Calculations on Ba2Cu7(AsO4)6 [P-1] (at 300 K) with DFT-r2SCAN yield a median free path (heat carriers) of 30 nm, a median speed (heat carriers) of 2.5 km/s and a median lifetime (heat carriers) of 11 ps.
With DFT-r2SCAN, we obtain for LaAuOS [Cmme, #67] (at 600 K) a median free path (heat carriers) of 6.1 nm, a median speed (heat carriers) of 1.8 km/s and a median lifetime (heat carriers) of 3.8 ps.
Calculations on BaDy2MnO5 [Pnma, #62] (at 600 K) with r2SCAN+U yield a median free path (heat carriers) of 19 nm, a median speed (heat carriers) of 2.6 km/s and a median lifetime (heat carriers) of 5.7 ps.
Calculations on CaBi(BO3)2 [R-3] (at 600 K) with DFT-r2SCAN yield a median free path (heat carriers) of 8.7 nm, a median speed (heat carriers) of 2.5 km/s and a median lifetime (heat carriers) of 3.0 ps.
Calculations on RhO(OH) [Pmn21] (at 600 K) with DFT-r2SCAN yield a median free path (heat carriers) of 54 nm, a median speed (heat carriers) of 3.8 km/s and a median lifetime (heat carriers) of 14 ps.
Calculations on AgSnF6 [P-1, #2] (at 300 K) with DFT-r2SCAN yield a median free path (heat carriers) of 9.5 nm, a median speed (heat carriers) of 2.2 km/s and a median lifetime (heat carriers) of 4.1 ps.
With DFT-r2SCAN, we obtain for Ca2ScAlS5 [Cmc21, #36] (at 300 K) a median free path (heat carriers) of 7.0 nm, a median speed (heat carriers) of 2.4 km/s and a median lifetime (heat carriers) of 3.0 ps.
Calculations on trirutile iron(III) tellurate (at 600 K) with r2SCAN+U yield a median free path (heat carriers) of 26 nm, a median speed (heat carriers) of 3.9 km/s and a median lifetime (heat carriers) of 5.4 ps.
Calculations on DyP5 [P21/m, #11] (at 300 K) with DFT-r2SCAN yield a median free path (heat carriers) of 80 nm, a median speed (heat carriers) of 2.9 km/s and a median lifetime (heat carriers) of 24 ps.
Calculations on AsPO4 [Pnma, #62] (at 300 K) with r2SCAN+rVV10 yield a median free path (heat carriers) of 16 nm, a median speed (heat carriers) of 2.7 km/s and a median lifetime (heat carriers) of 4.8 ps.
With DFT-r2SCAN, we obtain for Mg14CdZnO16 [P4/mmm] (at 600 K) a median free path (heat carriers) of 60 nm, a median speed (heat carriers) of 5.3 km/s and a median lifetime (heat carriers) of 14 ps.
With DFT-r2SCAN, we obtain for MgZnNI [Pnma, #62] (at 600 K) a median free path (heat carriers) of 4.7 nm, a median speed (heat carriers) of 2.1 km/s and a median lifetime (heat carriers) of 3.4 ps.